LDA run on ScNiCoIn (space group No. 216), on the lattice of ScIrCoIn finished: density of states within about 0.2 eV of the Fermi energy = 0.867 states/eV per atom, average vF = 3.231 10⁵ m/s, spin polarization near the Fermi level = -3.46 %, maximum local spin moment = 0.257 Bohr magnetons